Simulation summary

short-circuited W(110)/Hf0.5Zr0.5O2(100)/W(110) capacitor with a tetragonal (P42/nmc) film, 8 cation planes thick, ordered alloy, clamped to the polar phase's lattice, pseudocubic indices, fourfold axis in the plane along the polar phase's long axis, bcc W strained to fit the film, abrupt single-domain model; TASK on r²SCAN+rVV10 geometries (remark: the same calculation in HSE06 missed its lab check); two-interface average electron barrier Φ_e: 1.40 eV; two-interface average hole barrier Φ_h: 4.15 eV
short-circuited metal-insulator-metal stack (metal: Al(111), insulator: wurtzite AlN(0001)), 8 cation planes thick, fcc Al strained to fit the film, abrupt single-domain model; r²SCAN+rVV10 (remark: the same calculation in HSE06 missed its lab check; an electrode reconstructed); electron barrier height for polarization directed away from the interface: 2.25 eV; Schottky barrier for electrons Φ_Bn (P toward the contact): 2.35 eV; hole SBH at the interface on the tail side of the polarization vector: 2.68 eV; Schottky barrier for holes Φ_Bp (P toward the contact): 2.58 eV
shorted KNbO3-based FeCAP (P4mm phase, (001) orientation) with Ir(001) electrodes, 17 cation planes thick, ending in KO, fcc Ir strained to fit the film, abrupt single-domain model; PBEsol with a finer k-mesh on r²SCAN+rVV10 geometries (remark: the same calculation in HSE06 missed its lab check; carriers spilled into the film in r2SCAN+rVV10, so barriers and fields reflect a pinned band edge, not the interface); electron barrier height for polarization directed away from the interface: 0.37 eV; Schottky barrier for electrons Φ_Bn (P toward the contact): -0.03 eV; hole SBH at the interface on the tail side of the polarization vector: 1.18 eV; Schottky barrier for holes Φ_Bp (P toward the contact): 1.58 eV
a shorted capacitor of polar (Pca21) Hf0.5Zr0.5O2 (111) between N-ended VN(111) electrodes, 6 cation planes thick, ordered alloy, rock-salt VN strained to fit the film, abrupt single-domain model, polarization counted from cubic fluorite; PBEsol with a finer k-mesh on r²SCAN+rVV10 geometries (remark: the same calculation in HSE06 missed its lab check; the electrode is strained by up to 6.9%; an electrode reconstructed); electron barrier height for polarization directed away from the interface: 1.40 eV; Schottky barrier for electrons Φ_Bn (P toward the contact): 1.29 eV; hole SBH at the interface on the tail side of the polarization vector: 2.60 eV; Schottky barrier for holes Φ_Bp (P toward the contact): 2.72 eV
short-circuited SrRuO3/KNbO3/SrRuO3 (001) capacitor with a tetragonal P4mm film and SrO-terminated electrodes, 17 cation planes thick, ending in NbO2, cubic perovskite SrRuO3 strained to fit the film, abrupt single-domain model; spin-polarized r²SCAN+rVV10 on geometries relaxed without spin (remark: the same calculation in HSE06 missed its lab check; carriers spilled into the film in r2SCAN+rVV10, so barriers and fields reflect a pinned band edge, not the interface); electron barrier height for polarization directed away from the interface: 0.03 eV; Schottky barrier for electrons Φ_Bn (P toward the contact): -0.46 eV; hole SBH at the interface on the tail side of the polarization vector: 1.94 eV; Schottky barrier for holes Φ_Bp (P toward the contact): 2.43 eV
short-circuited metal-insulator-metal stack (metal: Pt(111), insulator: wurtzite Al0.67Sc0.33N(0001)), 8 cation planes thick, ordered alloy with zigzag chains of the rarer cation, fcc Pt strained to fit the film, abrupt single-domain model, with 1/3 H added for each outermost cation at its top interface, polarized toward the top interface; HSE06 band edges on the r²SCAN+rVV10 line-up (remark: this method missed its lab check); electron barrier height for polarization directed away from the interface: 2.22 eV; Schottky barrier for electrons Φ_Bn (P toward the contact): 2.48 eV; hole SBH at the interface on the tail side of the polarization vector: 2.04 eV; Schottky barrier for holes Φ_Bp (P toward the contact): 1.78 eV
a shorted capacitor of tetragonal (P4mm) BaTiO3 (001) between Ni-ended NiAl(001) electrodes, 16 cation planes thick, ending in TiO2 below and BaO above, CsCl-type NiAl strained to fit the film, abrupt single-domain model, polarized toward the top interface; PBEsol on r²SCAN+rVV10 geometries (remark: the same calculation in HSE06 missed its lab check; a band edge is near the Fermi level in r2SCAN+rVV10, so carriers may spill into the film); electron barrier height for polarization directed away from the interface: 0.18 eV; Schottky barrier for electrons Φ_Bn (P toward the contact): 0.17 eV; hole SBH at the interface on the tail side of the polarization vector: 1.64 eV; Schottky barrier for holes Φ_Bp (P toward the contact): 1.66 eV
short-circuited metal-insulator-metal stack (metal: Mo(110), insulator: wurtzite AlN(0001)), 10 cation planes thick, bcc Mo strained to fit the film, abrupt single-domain model; RPBE on r²SCAN+rVV10 geometries (remark: the same calculation in HSE06 missed its lab check); electron barrier height for polarization directed away from the interface: 1.92 eV; Schottky barrier for electrons Φ_Bn (P toward the contact): 2.54 eV; hole SBH at the interface on the tail side of the polarization vector: 2.43 eV; Schottky barrier for holes Φ_Bp (P toward the contact): 1.81 eV
a shorted capacitor of tetragonal (P4mm) PbTiO3 (001) between Pt(001) electrodes, 17 cation planes thick, ending in TiO2, fcc Pt strained to fit the film, abrupt single-domain model, with Nb in place of all the outermost cations at its top interface, polarized away from the top interface; PBEsol on r²SCAN+rVV10 geometries (remark: the same calculation in HSE06 missed its lab check; a band edge may be pinned at the Fermi level); electron barrier height for polarization directed away from the interface: 0.27 eV; Schottky barrier for electrons Φ_Bn (P toward the contact): 0.38 eV; hole SBH at the interface on the tail side of the polarization vector: 1.43 eV; Schottky barrier for holes Φ_Bp (P toward the contact): 1.33 eV
shorted FeCAP made of (111)-oriented Pca21 HfO2 and (0001)-oriented, tungsten-terminated WN electrodes, 6 cation planes thick, NiAs-type WN strained to fit the film, abrupt single-domain model, polarization counted from cubic fluorite; RPBE on r²SCAN+rVV10 geometries (remark: the same calculation in HSE06 missed its lab check; the electrode is strained by up to 5.0%); electron barrier height for polarization directed away from the interface: 1.52 eV; Schottky barrier for electrons Φ_Bn (P toward the contact): 2.19 eV; hole SBH at the interface on the tail side of the polarization vector: 3.02 eV; Schottky barrier for holes Φ_Bp (P toward the contact): 2.35 eV
shorted FeCAP made of (001)-oriented Pca21 Hf0.5Zr0.5O2 and (100)-oriented, oxygen-terminated IrO2 electrodes, 8 cation planes thick, ordered alloy, rutile IrO2 strained to fit the film, abrupt single-domain model, polarization counted from cubic fluorite; PBEsol on r²SCAN+rVV10 geometries (remark: the same calculation in HSE06 missed its lab check; the film became distorted at an interface); electron barrier height for polarization directed away from the interface: 3.06 eV; Schottky barrier for electrons Φ_Bn (P toward the contact): 1.44 eV; hole SBH at the interface on the tail side of the polarization vector: 0.96 eV; Schottky barrier for holes Φ_Bp (P toward the contact): 2.58 eV
NiSi2/Al0.67Sc0.33N/NiSi2 stack in short circuit ((0001)-oriented wurtzite film, Si-terminated (111) electrodes), 8 cation planes thick, ordered alloy with zigzag chains of the rarer cation, fluorite-type NiSi2 strained to fit the film, abrupt single-domain model; HSE06 band edges on the r²SCAN+rVV10 line-up (remark: this method missed its lab check); electron barrier height for polarization directed away from the interface: 1.56 eV; Schottky barrier for electrons Φ_Bn (P toward the contact): 1.69 eV; hole SBH at the interface on the tail side of the polarization vector: 2.65 eV; Schottky barrier for holes Φ_Bp (P toward the contact): 2.52 eV
shorted FeCAP made of (001)-oriented Pca21 Hf0.5Zr0.5O2 and (111)-oriented, titanium-terminated TiN electrodes, 8 cation planes thick, ordered alloy, rock-salt TiN strained to fit the film, abrupt single-domain model, polarization counted from cubic fluorite, with 1/6 O removed for each outermost cation at its top interface, polarized toward the top interface; PBEsol with a finer k-mesh on r²SCAN+rVV10 geometries (remark: the same calculation in HSE06 missed its lab check; a band edge is near the Fermi level in r2SCAN+rVV10, so carriers may spill into the film); electron barrier height for polarization directed away from the interface: 0.69 eV; Schottky barrier for electrons Φ_Bn (P toward the contact): 0.27 eV; hole SBH at the interface on the tail side of the polarization vector: 3.33 eV; Schottky barrier for holes Φ_Bp (P toward the contact): 3.74 eV
zero-bias (short-circuit) FE-Hf0.5Zr0.5O2(001) (Pca2_1) capacitor with two NiO2-terminated LaNiO3(001) contacts, 8 cation planes thick, ordered alloy, cubic perovskite LaNiO3 strained to fit the film, abrupt single-domain model, polarization counted from cubic fluorite; HSE06 band edges on the r²SCAN+rVV10 line-up (remark: this method missed its lab check; the electrode is strained by up to 6.2%; an electrode reconstructed; a band edge is near the Fermi level in r2SCAN+rVV10, so carriers may spill into the film); electron barrier height for polarization directed away from the interface: 5.02 eV; Schottky barrier for electrons Φ_Bn (P toward the contact): 4.63 eV; hole SBH at the interface on the tail side of the polarization vector: 0.74 eV; Schottky barrier for holes Φ_Bp (P toward the contact): 1.14 eV
shorted FeCAP made of (001)-oriented Pca21 Hf0.5Zr0.5O2 and (111)-oriented, zirconium-terminated ZrN electrodes, 8 cation planes thick, ordered alloy, rock-salt ZrN strained to fit the film, abrupt single-domain model, polarization counted from cubic fluorite; PBEsol with a finer k-mesh on r²SCAN+rVV10 geometries (remark: the same calculation in HSE06 missed its lab check; the electrode is strained by up to 6.7%; a band edge is near the Fermi level in r2SCAN+rVV10, so carriers may spill into the film); electron barrier height for polarization directed away from the interface: 0.74 eV; Schottky barrier for electrons Φ_Bn (P toward the contact): 0.19 eV; hole SBH at the interface on the tail side of the polarization vector: 3.27 eV; Schottky barrier for holes Φ_Bp (P toward the contact): 3.83 eV
shorted capacitor of monoclinic (P21/c) ZrO2 (001) between Ti-ended TiN(111) electrodes, 8 cation planes thick, clamped to the polar phase's lattice, twofold axis a along the polar phase's long axis, rock-salt TiN strained to fit the film, abrupt single-domain model; PBEsol with a finer k-mesh on r²SCAN+rVV10 geometries (remark: the same calculation in HSE06 missed its lab check); two-interface average electron barrier Φ_e: 0.33 eV; two-interface average hole barrier Φ_h: 3.37 eV
short-circuited metal-insulator-metal stack (metal: Ir(001), insulator: wurtzite AlN(0001)), 8 cation planes thick, fcc Ir strained to fit the film, abrupt single-domain model; r²SCAN+rVV10 (remark: the same calculation in HSE06 missed its lab check); electron barrier height for polarization directed away from the interface: 3.12 eV; Schottky barrier for electrons Φ_Bn (P toward the contact): 3.67 eV; hole SBH at the interface on the tail side of the polarization vector: 1.83 eV; Schottky barrier for holes Φ_Bp (P toward the contact): 1.28 eV
shorted MIM structure with TiC(001) plates and a (001)-oriented P4mm KNbO3 insulator, 16 cation planes thick, ending in NbO2 below and KO above, rock-salt TiC strained to fit the film, abrupt single-domain model, polarized away from the top interface; TASK on r²SCAN+rVV10 geometries (remark: the same calculation in HSE06 missed its lab check; the electrode is strained by up to 8.1%; sensitive to the k-mesh; carriers spilled into the film in r2SCAN+rVV10, so barriers and fields reflect a pinned band edge, not the interface); electron barrier height for polarization directed away from the interface: 0.34 eV; Schottky barrier for electrons Φ_Bn (P toward the contact): -0.53 eV; hole SBH at the interface on the tail side of the polarization vector: 2.09 eV; Schottky barrier for holes Φ_Bp (P toward the contact): 2.96 eV
a shorted capacitor of wurtzite Al0.67Sc0.33N (0001) between Al(111) electrodes, 8 cation planes thick, ordered alloy with zigzag chains of the rarer cation, fcc Al strained to fit the film, abrupt single-domain model, with 2/3 N added for each outermost cation at its top interface, polarized away from the top interface; LDA on r²SCAN+rVV10 geometries (remark: the same calculation in HSE06 missed its lab check; an electrode reconstructed); electron barrier height for polarization directed away from the interface: 0.65 eV; Schottky barrier for electrons Φ_Bn (P toward the contact): 0.72 eV; hole SBH at the interface on the tail side of the polarization vector: 2.10 eV; Schottky barrier for holes Φ_Bp (P toward the contact): 2.03 eV
TaN/ZnO/TaN stack in short circuit ((0001)-oriented wurtzite film, N-terminated (111) electrodes), 8 cation planes thick, rock-salt TaN strained to fit the film, abrupt single-domain model; r²SCAN+rVV10 (remark: the same calculation in HSE06 missed its lab check; an electrode reconstructed; sensitive to the k-mesh; carriers spilled into the film in r2SCAN+rVV10, so barriers and fields reflect a pinned band edge, not the interface); electron barrier height for polarization directed away from the interface: -0.94 eV; Schottky barrier for electrons Φ_Bn (P toward the contact): -0.23 eV; hole SBH at the interface on the tail side of the polarization vector: 2.13 eV; Schottky barrier for holes Φ_Bp (P toward the contact): 1.42 eV
a shorted capacitor of wurtzite Al0.75Y0.25N (0001) between Cu(111) electrodes, 8 cation planes thick, ordered alloy with zigzag chains of the rarer cation, fcc Cu strained to fit the film, abrupt single-domain model; HSE06 band edges on the r²SCAN+rVV10 line-up (remark: this method missed its lab check); electron barrier height for polarization directed away from the interface: 1.62 eV; Schottky barrier for electrons Φ_Bn (P toward the contact): 1.73 eV; hole SBH at the interface on the tail side of the polarization vector: 2.42 eV; Schottky barrier for holes Φ_Bp (P toward the contact): 2.31 eV
a shorted capacitor of tetragonal (P4mm) PbZr0.5Ti0.5O3 (001) between Pt(001) electrodes, 17 cation planes thick, ending in (Zr,Ti)O2, ordered alloy, fcc Pt strained to fit the film, abrupt single-domain model; PBEsol with a finer k-mesh on r²SCAN+rVV10 geometries (remark: the same calculation in HSE06 missed its lab check); electron barrier height for polarization directed away from the interface: 1.27 eV; Schottky barrier for electrons Φ_Bn (P toward the contact): 0.84 eV; hole SBH at the interface on the tail side of the polarization vector: 1.12 eV; Schottky barrier for holes Φ_Bp (P toward the contact): 1.55 eV
CoAl/Al0.67Sc0.33N/CoAl stack in short circuit ((0001)-oriented wurtzite film, Co-terminated (001) electrodes), 8 cation planes thick, ordered alloy with zigzag chains of the rarer cation, CsCl-type CoAl strained to fit the film, abrupt single-domain model; RPBE on r²SCAN+rVV10 geometries (remark: the same calculation in HSE06 missed its lab check; sensitive to spin); electron barrier height for polarization directed away from the interface: 1.44 eV; Schottky barrier for electrons Φ_Bn (P toward the contact): 0.36 eV; hole SBH at the interface on the tail side of the polarization vector: 1.22 eV; Schottky barrier for holes Φ_Bp (P toward the contact): 2.30 eV
TaC/GaN/TaC stack in short circuit ((0001)-oriented wurtzite film, C-terminated (111) electrodes), 8 cation planes thick, rock-salt TaC strained to fit the film, single domain; PBEsol with a finer k-mesh on r²SCAN+rVV10 geometries (remark: the same calculation in HSE06 missed its lab check; an interface reacted; in GaN, electron barriers came out too high and hole barriers too low); electron barrier height for polarization directed away from the interface: 0.49 eV; Schottky barrier for electrons Φ_Bn (P toward the contact): 1.25 eV; hole SBH at the interface on the tail side of the polarization vector: 1.41 eV; Schottky barrier for holes Φ_Bp (P toward the contact): 0.66 eV
short-circuited Zr(0001)/wurtzite Al0.75Sc0.25N(0001)/Zr(0001) capacitor, 8 cation planes thick, ordered alloy with zigzag chains of the rarer cation, hcp Zr strained to fit the film, single domain; TASK on r²SCAN+rVV10 geometries (remark: the same calculation in HSE06 missed its lab check; an interface reacted); electron barrier height for polarization directed away from the interface: 1.05 eV; Schottky barrier for electrons Φ_Bn (P toward the contact): 2.11 eV; hole SBH at the interface on the tail side of the polarization vector: 3.82 eV; Schottky barrier for holes Φ_Bp (P toward the contact): 2.76 eV
short-circuited metal-insulator-metal stack (metal: Mo(110), insulator: wurtzite Al0.67Sc0.33N(0001)), 10 cation planes thick, ordered alloy with zigzag chains of the rarer cation, bcc Mo strained to fit the film, abrupt single-domain model; PBEsol with a finer k-mesh on r²SCAN+rVV10 geometries (remark: the same calculation in HSE06 missed its lab check); electron barrier height for polarization directed away from the interface: 0.80 eV; Schottky barrier for electrons Φ_Bn (P toward the contact): 1.16 eV; hole SBH at the interface on the tail side of the polarization vector: 2.04 eV; Schottky barrier for holes Φ_Bp (P toward the contact): 1.68 eV
shorted FeCAP made of (001)-oriented Pca21 ZrO2 and (0001)-oriented, nitrogen-terminated WN electrodes, 8 cation planes thick, NiAs-type WN strained to fit the film, abrupt single-domain model, polarization counted from cubic fluorite; PBEsol on r²SCAN+rVV10 geometries (remark: the same calculation in HSE06 missed its lab check; the electrode is strained by up to 6.8%; an electrode reconstructed); electron barrier height for polarization directed away from the interface: 1.08 eV; Schottky barrier for electrons Φ_Bn (P toward the contact): 2.61 eV; hole SBH at the interface on the tail side of the polarization vector: 2.80 eV; Schottky barrier for holes Φ_Bp (P toward the contact): 1.27 eV
metal-ferroelectric-metal stack of (111)-oriented Pca2_1 Hf0.5Zr0.5O2 and Ag(111) electrodes at zero bias, 6 cation planes thick, ordered alloy, fcc Ag strained to fit the film, abrupt single-domain model, polarization counted from cubic fluorite; LDA on r²SCAN+rVV10 geometries (remark: the same calculation in HSE06 missed its lab check; the electrode is strained by up to 6.6%; an electrode reconstructed); electron barrier height for polarization directed away from the interface: 1.43 eV; Schottky barrier for electrons Φ_Bn (P toward the contact): 0.78 eV; hole SBH at the interface on the tail side of the polarization vector: 2.54 eV; Schottky barrier for holes Φ_Bp (P toward the contact): 3.19 eV
orthorhombic (Pca2_1) Hf0.5Zr0.5O2(111) ferroelectric capacitor with Ru(0001) electrodes at zero bias, 6 cation planes thick, ordered alloy, hcp Ru strained to fit the film, abrupt single-domain model, polarization counted from cubic fluorite, with 1/2 N added for each outermost cation at its top interface, polarized away from the top interface; PBEsol with a finer k-mesh on r²SCAN+rVV10 geometries (remark: the same calculation in HSE06 missed its lab check); electron barrier height for polarization directed away from the interface: 1.83 eV; Schottky barrier for electrons Φ_Bn (P toward the contact): 1.75 eV; hole SBH at the interface on the tail side of the polarization vector: 2.18 eV; Schottky barrier for holes Φ_Bp (P toward the contact): 2.26 eV
short-circuited metal-insulator-metal stack (metal: Cu(110), insulator: wurtzite AlN(0001)), 8 cation planes thick, fcc Cu strained to fit the film, abrupt single-domain model; HSE06 band edges on the r²SCAN+rVV10 line-up (remark: this method missed its lab check); electron barrier height for polarization directed away from the interface: 3.86 eV; Schottky barrier for electrons Φ_Bn (P toward the contact): 2.67 eV; hole SBH at the interface on the tail side of the polarization vector: 1.78 eV; Schottky barrier for holes Φ_Bp (P toward the contact): 2.97 eV
IrO2/GaN/IrO2 stack in short circuit ((0001)-oriented wurtzite film, O-terminated (101) electrodes), 8 cation planes thick, rutile IrO2 strained to fit the film, single domain; RPBE on r²SCAN+rVV10 geometries (remark: the same calculation in HSE06 missed its lab check; the electrode is strained by up to 5.6%; an interface reacted; in GaN, electron barriers came out too high and hole barriers too low); electron barrier height for polarization directed away from the interface: 0.57 eV; Schottky barrier for electrons Φ_Bn (P toward the contact): 1.18 eV; hole SBH at the interface on the tail side of the polarization vector: 1.45 eV; Schottky barrier for holes Φ_Bp (P toward the contact): 0.84 eV
a shorted capacitor of polar (Pca21) HfO2 (001) between N-ended VN(111) electrodes, 8 cation planes thick, rock-salt VN strained to fit the film, abrupt single-domain model, polarization counted from cubic fluorite; PBEsol on r²SCAN+rVV10 geometries (remark: the same calculation in HSE06 missed its lab check; an electrode reconstructed); electron barrier height for polarization directed away from the interface: 2.25 eV; Schottky barrier for electrons Φ_Bn (P toward the contact): 3.70 eV; hole SBH at the interface on the tail side of the polarization vector: 2.24 eV; Schottky barrier for holes Φ_Bp (P toward the contact): 0.79 eV